Computed values

formula	symmetry	case	theory	specific surface energy [J m-2]
(101̄0)-oriented intermetallic Sc₄PtNi₂Au surface	R3̄m	film thickness 5.3 Å	DFT-PBEsol	1.5
scandium aluminum nitride (Sc₅AlN₆)	Cmmm	(010) slab, film thickness 19.8 Å	PET-OMAD-S (machine-learned potential)	1.2